crystal & space group & functional & bulk modulus [GPa] \\
\hline
AuO$_2$ & P2/m & DFT-r2SCAN & 73 \\
V$_4$TiC$_4$ & I4/m & DFT-r2SCAN & 237 \\
Be$_2$LiNaN$_2$ & C222$_1$ & r2SCAN+rVV10 & 71 \\
Zr5Ti4Be12Te3 & P-62m & DFT-r2SCAN & 109 \\
CaNb2B6 & P6/mmm & DFT-PBE & 211 \\
PtTiSi & Pnma & DFT-r2SCAN & 204 \\
HfNI & Pmmn & r2SCAN+rVV10 & 44 \\
CsVTeO6 & Imma & DFT-r2SCAN & 137 \\